Computed values

Calculations on a Zn atom (neighbours O at 1.91, 1.97, 1.97 and 2.07 Å; nearest metal In at 2.93 Å; 2.52 Å from the defect) at interstitial H (charge +1; as a hydroxyl; nearest metals Zn at 2.5 Å, Ga at 2.7 Å, In at 2.8 Å, Zn at 2.9 Å and Zn at 3.0 Å) in low-density a-InGaZnO4 (ρ = 5.53 g/cm³) with HSE06 ΔSCF on r2SCAN geometries (remark: not checked against measurements; a learned potential made the glass; without the cell's charged background, about 0.2 eV higher per unit of positive charge) yield a core-level Zn 2p binding-energy shift (relative to its element's mean in the defect-free film) of 0.40 eV.
With rev-vdW-DF2, we obtain for CH3C on Ru(10-11) (periodic surface cell of 0.93 square nanometres) a mean formation energy per adsorbate (8.6 per nm², against CH4(g) and H2(g)) of 0.85 eV, a mean formation energy per adsorbate (9.7 per nm², against CH4(g) and H2(g)) of 1.04 eV and a mean formation energy per adsorbate (10.8 per nm², against CH4(g) and H2(g)) of 1.22 eV.
Calculations on the gas-phase reaction HfMe4 + H2O → HfMe3(OH) + CH4 with ωB97M-V//PBE0-D3(BJ) (remark: not checked against measurements) yield a reaction enthalpy at 298 K of -190.1 kJ/mol, a Gibbs energy of reaction at 298 K and 1 bar of -192 kJ/mol, a Gibbs energy of reaction at 500 K and 1 bar of -193 kJ/mol and a Gibbs energy of reaction at 700 K and 1 bar of -194 kJ/mol.
With ωB97X-D3(BJ), we obtain for the silylation channel of the gas-phase SiH2Cl2 + SiH4 reaction leading to SiH3SiHCl2 + H2 an activation entropy at 298 K and 1 bar (from separated reactants, singlet path) of -133.1 J/(mol K) and a zero-point contribution to the activation enthalpy (from separated reactants, singlet path) of 1.0 kJ/mol.
Calculations on migration of the F atom from a deeper site toward the Si-terminated (111) surface of CoSi2 (from the preferred subsurface site in the top 2.58 Å to the preferred adsorption site, at 2.0 F atoms per nm²) with RPBE + harmonic transition-state theory on rescaled rev-vdW-DF2 geometries and vibrations (remark: not checked against measurements; the thin clean slab is slightly more stable with its upper planes slid; the saddle leads to a state with a displaced host atom) yield a log10 of the rate constant in s⁻¹ (200 °C) of 4.4, a log10 of the rate constant in s⁻¹ (300 °C) of 5.9 and a log10 of the rate constant in s⁻¹ (400 °C) of 6.9.
With hybrid DFT (HSE06), we obtain for an N vacancy near the Si3N4/Al0.25Ga0.75N interface, polar faces of Al0.25Ga0.75N (Al0.25Ga0.75N(000-1)/a-Si3N4, N face, interface 2, 5.3 Å into a-Si3N4, site coordinated by 3 Si) (remark: one site in one model) a net spin moment (charge state +2) of 1 μB, a shortest distance across the vacancy, Si-Si (charge state +2) of 3.41 Å and a largest Hirshfeld spin of one atom, on Si (charge state +2) of 0.57 μB.
Calculations on a Si atom (in a molecule with no bond to the surface; bonded to H and 3 N) of intact adsorbed SiH(NMe2)3 on amorphous SiO2 with 4.1 OH per nm² (coverage 0.69 per nm²) with PBEsol ΔSCF on r2SCAN+rVV10 geometries (remark: its lab check passed, but had no case like this; one small patch, and a learned potential made the glass; the surface is metastable, as it has a lower form) yield a core-level Si 2p3/2 binding energy (from the vacuum level of the adsorbate-free surface, calibrated to one measured line) of 106.62 eV and a core-level Si 2p3/2 binding-energy shift (relative to the substrate's own line) of -1.96 eV.
Calculations on the reaction RhO(EtCp)* → Rh(EtCp)* + O* on Rh(211) with rev-vdW-DF2 (remark: the barrier may be far too high, as the path may not begin at the reactant's lowest pose) yield a Rh-O distance in the transition state (breaking bond) of 2.38 Å, a magnitude of the transition state's imaginary frequency (rigid slab) of 156 cm-1, a net Bader charge on the adsorbate in the transition state of -0.69 e and a zero-point correction to the forward barrier of 0.00 eV.
Calculations on [RuI(H2O)5]²⁺ in aqueous solution (octahedral, S = 1/2) with B3LYP-D4/C-PCM with no outer waters yield a bond length from Ru to I of 2.655 Å, a shortest bond length from Ru to water of 2.043 Å and a longest bond length from Ru to water of 2.113 Å.
With DFT (PBEsol), we obtain for HfNi4P2 in P42/mnm (cell and coordinates from the r²SCAN meta-GGA) a ballistic conductance per area (across the (001) plane) of 0.660 ×10¹⁵ S/m², a ballistic conductance per area (across the (100) plane) of 0.599 ×10¹⁵ S/m², a ballistic conductance per area (across the (110) plane) of 0.616 ×10¹⁵ S/m², a ballistic conductance per area (across the (101) plane) of 0.647 ×10¹⁵ S/m² and a ballistic conductance per area (across the (111) plane) of 0.636 ×10¹⁵ S/m².
With r2SCAN-D4//ωB97X-D3(BJ), we obtain for the gas-phase dissociative ionization e⁻ + SnH2(NCMe) → SnH(NCMe)⁺ + H + 2 e⁻ (NCMe: acetonitrile) (remark: not checked against measurements) a thermochemical threshold energy at 0 K of 8.60 eV.
With DFT (r2SCAN), we obtain for Na_Hf in ordered Hf0.5Zr0.5O2 in P-1 (alloy with an ordered atomic arrangement) a unpaired electrons (charge -1) of 0.0, a unpaired electrons (charge -2) of 1 and a unpaired electrons (charge -3) of 0.0.
With harmonic transition-state theory on rev-vdW-DF2, we obtain for the reaction Mo((CH3)3CN)2(N(CH3)2)2* → Mo((CH3)3CN)(N(CH3)2)2* + (CH3)3CN* on Mo(110) precovered with 3.4 C2H5 per nm² (periodic surface cell of 1.75 square nanometres) (remark: this method missed its lab check on clean surfaces' barriers; may be too fast, as any rise to the separated fragments isn't counted) a log10 of the reaction probability per collision from the gas (300 °C, if the layer doesn't block it) of 0.0.
With HSE06 ΔSCF on r2SCAN+rVV10 geometries, we obtain for an N atom (in C6H18HfN3; bonded to 2 C and Hf, and to Si of the surface) of the adsorbed product of the step N-H* + Hf(NMe2)4 → N-Hf(NMe2)3* + HNMe2 on amorphous Si3N4 with areal densities of 4.3 × 10¹⁴ NH2/cm² and 4.3 × 10¹⁴ NH/cm² (surface coverage 0.86 nm⁻²) (remark: not checked against measurements; one small patch, and a learned potential made the glass; the surface is metastable, as it has a lower form; the product may have lower forms) a core-level N 1s binding-energy shift (relative to N bonded to 2 C and Hf in gaseous Hf(NMe2)4) of -0.33 eV.
Calculations on LuRuB2 in Pnma (at the r2SCAN equilibrium geometry, lattice constants ordered b < a < c) with PBEsol + Boltzmann transport with a constant mean free path (remark: not checked against measurements) yield a transverse orbital magnetoresistance Δρ/ρ (averaged over three axes, with field times mean free path at 100 T nm) of 2.4 %, a transverse orbital magnetoresistance Δρ/ρ (averaged over three axes, with field times mean free path at 1000 T nm) of 62 %, a longitudinal orbital magnetoresistance Δρ/ρ (averaged over three axes, with field times mean free path at 100 T nm) of 1.2 % and a longitudinal orbital magnetoresistance Δρ/ρ (averaged over three axes, with field times mean free path at 1000 T nm) of 20 %.
Calculations on the initial uptake of HfCl4 after the inhibitor bis(dimethylamino)dimethylsilane (100 Pa; a full layer wherever it stays) on bare copper(111) versus amorphous Ta2O5, OH coverage 4.7 nm⁻² (precursor pressure at the surface 10 Pa) with transition-state theory on optB88-vdW//r2SCAN+rVV10 (no better than guessing on published processes) (remark: r2SCAN+rVV10 missed its lab check on sticking probabilities; first steps on ideal surfaces, not a film's selectivity; one patch of a glass that a learned potential made; the limits are for a further step that takes 1 s or no time; the slab has a lower form; this approach missed its lab check on selectivity) yield a lower limit of log10 of the uptake rate on Cu(111) over that on Ta2O5 (150 °C) of 8.0, a lower limit of log10 of the uptake rate on Cu(111) over that on Ta2O5 (250 °C) of 4.5, a upper limit of log10 of the uptake rate on Cu(111) over that on Ta2O5 (150 °C) of 16.1 and a upper limit of log10 of the uptake rate on Cu(111) over that on Ta2O5 (250 °C) of 14.1.
Calculations on an O atom (bonded to 1 In, 1 Ga and 2 Zn; 3.96 Å from the defect) at an O vacancy (charge +2; the missing O was bonded to 1 In, 1 Ga and 2 Zn; nearest metals Zn at 1.7 Å, In at 2.3 Å, Ga at 2.5 Å, Zn at 3.1 Å and Zn at 3.3 Å) in amorphous In-Ga-Zn-O (In:Ga:Zn = 1:1:2) with HSE06 on r2SCAN geometries (remark: such values missed their lab check; a learned potential made the glass; includes a lasting rearrangement of the glass) yield a quadrupole coupling C_Q of ¹⁷O of 2.77 MHz.
With r2SCAN+rVV10 with PBEsol's Born charges and ε∞, we obtain for rutile TiO2 with 2 Al for Ti and 1 O vacancy in 12 formula units (lowest arrangement found, stress-free, space group Pm, the ideal rutile cell's axes a ≤ b, single domain at 0 K and fixed strain) (remark: this method missed its lab check; seems to include a switch that may be irreversible; the cell is polar, so this may be a frozen ferroelectric's response; undoped rutile TiO2 comes out much too soft) a permittivity between fields of ±1 MV/cm (along c) of 231, a polarization induced by 1 MV/cm (along c, in the stiffer sense) of 13.42 μC/cm², an energy density stored at 1 MV/cm (along c, in the stiffer sense) of 5.71 J/cm³, a polarization induced by 1 MV/cm (along c, in the softer sense) of 27.32 μC/cm² and an energy density stored at 1 MV/cm (along c, in the softer sense) of 5.79 J/cm³.
Calculations on a Si dangling bond (backed by three Si, a centre of the Pb family) near the interface of nitrided SiO2 on Si(110) (0.8 Å from interface 1 on the Si side) with hybrid DFT (HSE06) (remark: one site in one model) yield a net spin moment (charge state +1) of 0.00 μB, a length of the Si atom's shortest bond, to Si (charge state +1) of 2.301 Å and an intrinsic atomic orbital (IAO) charge of the Si atom (charge state +1) of 0.13 e.
With rev-vdW-DF2//r2SCAN+rVV10, we obtain for the reaction MoOF4 → MoOF3* + F* on a-MoO3 with 4.1 OH/nm² (Mo native oxide model) (1.46 nm² periodic slab model) (remark: r2SCAN+rVV10 missed its lab check on barriers; from a constrained structure, not a true saddle; one patch of a glass that a learned potential made) an activation barrier (from the adsorbed state) of 1.07 eV and a transition-state energy (relative to the separated reactants) of 0.23 eV.
With RPBE//rev-vdW-DF2, we obtain for the reaction Ni(CH3CH(CH3)NC(CH3)NC(CH3)CH3)(iPr-amd)* → Ni(iPr-amd)* + CH3CH(CH3)NC(CH3)NC(CH3)CH3* on Ni-terminated δ-Ni2Si(100) (axes b < a < c) (iPr-amd: N,N'-diisopropylacetamidinate) (remark: this method puts whole depositions too far uphill) a reaction energy (each species adsorbed separately) of -1.27 eV.
Calculations on Si_Zr in monoclinic ZrO2 (charge +1, spin 1/2, about C1 symmetry, nucleus: Zr with 7 O at 2.08 to 2.19 Å, 2.08 Å from the atom with the most spin) with PBEsol on HSE06 geometries (remark: the isotropic part lacks core polarization) yield an axial ⁹¹Zr hyperfine coupling b (A∥ = a + 2b) of 0.28 MHz.
Calculations on the etch step *TiF + *O + HF(g) + H2O(g) → *TiF-F + *O-H + H2O(g) (HF splitting its H-F bond over TiF and O, with H2O as the proton's relay) on fluorinated anatase TiO2(001), with 4.7 terminal F per nm² (1.28 nm² cell) with HSE06-D3(BJ)//r2SCAN+rVV10 (remark: not checked against measurements; a barrierless path may exist; a higher saddle may lie on the way; the saddle covers only a later part of the step; the saddle covers only part of the step) yield a reverse barrier (from the adsorbed products) of 0.45 eV.
With HSE06 (partly with r2SCAN force constants) + Boltzmann transport (3- and 4-phonon and isotope scattering), we obtain for 4H-SiC (4H structure, single-mode relaxation-time approximation at 300 K) a phonon mean free path (below which 10% of the heat is carried) of 82 nm, a phonon mean free path (below which 50% of the heat is carried) of 960 nm and a phonon mean free path (below which 90% of the heat is carried) of 9500 nm.
Calculations on vacancy-compensated Ho-doped Pca2₁ Hf0.5Zr0.5O2, Ho on 6.25% of cation sites and vacancies on 1.56% of O sites (relaxed lattice parameters and positions (zero stress), one Hf15Zr15Ho2O63 SQS, no configurational averaging) with r2SCAN+rVV10 yield a volume per cation site of 33.85 Å³ and a mean polar displacement of the anions from their fluorite sites of 0.273 Å.
With ωB97X-D3(BJ), we obtain for the reactant complex of the gas-phase reaction Hf(CH3O)(MeCp)2(CH3) + SiH3OH → Hf(OSiH3)(MeCp)2(CH3) + CH3OH (singlet; second reactant: a molecular model of a lone silanol, in its smallest model; surface modeled: silica) an entropy at 298 K and 1 bar relative to the separated reactants of -172.2 J/(mol K) and a total Hirshfeld charge on the first reactant's atoms of 0.12 e.
With r2SCAN-D4//ωB97X-D3(BJ), we obtain for the gas-phase SiCl(CH3)3···Al(CH3)3 adduct formed prior to ligand exchange to Si(CH3)4 and Al(CH3)2Cl (S = 0) (remark: not checked against measurements) an enthalpy at 298 K relative to the separated reactants of -35.6 kJ/mol.
Calculations on the gas-phase reaction GaH(NMe2)2 → GaH(NMe2) + NMe2 with a collision-limit estimate on CCSD(T)//PBE0-D3(BJ) (remark: not checked against measurements) yield a log10 of an upper bound on the high-pressure rate constant in s⁻¹ (200 °C) of -15.9, a log10 of an upper bound on the high-pressure rate constant in s⁻¹ (300 °C) of -9.6 and a log10 of an upper bound on the high-pressure rate constant in s⁻¹ (400 °C) of -5.3.
Calculations on Al in place of one Zr atom 4.3 Å below the Si-terminated ZrSi2(021) surface (axes c < a < b) with RPBE on rescaled rev-vdW-DF2 geometries (remark: the same calculation in rev-vdW-DF2 missed its lab check on pure metals) yield a substitution energy (Al taken from solid Al, Zr returned to solid Zr) of 3.81 eV.
With r2SCAN+rVV10, we obtain for the reaction Si-O + H2O → Si-OH + H-O of one molecule with one Si-O bond in amorphous CaMgSi2O6 (at one 1.7 Å bond picked for a low transition state, with the attacked Si bonded to 5 O, and the leaving O to 2 Si at an angle of 126° to the bond, at the transition state) (remark: a learned potential made the glass; other bonds change too) an imaginary wavenumber with the rest of the glass held still of 162 cm-1, a distance from the attacked Si to the leaving O of 1.95 Å, a distance from the attacked Si to the molecule's O of 2.20 Å, a distance from the molecule's O to the transferred H of 1.23 Å and a distance from the leaving O to the transferred H of 1.14 Å.
With PBEsol + Boltzmann transport with a constant mean free path, we obtain for BaSb2 in P21/m (at the r2SCAN equilibrium geometry, lattice constants ordered b < a < c) (remark: the same calculation in r2SCAN missed its lab check; without dispersion, so weakly bound layers or chains may lie too far apart) an ordinary weak-field Hall coefficient at 295 K (negative if electron-like) (averaged over directions) of -37.9 ×10⁻¹⁰ m³/C.
Calculations on CH3C(CH)N* dissociation to CH3C(C)N* + H* on the NiAl(110) surface exposing both Al and Ni with harmonic transition-state theory on optB88-vdW//rev-vdW-DF2 (remark: the same calculation in rev-vdW-DF2 missed its lab check on barriers) yield a log10 of the forward rate constant in s⁻¹ (200 °C) of 3.2, a log10 of the forward rate constant in s⁻¹ (300 °C) of 4.9, a log10 of the forward rate constant in s⁻¹ (400 °C) of 6.1 and a log10 of the backward rate constant in s⁻¹ (300 °C, per site at unit coverages) of 8.3.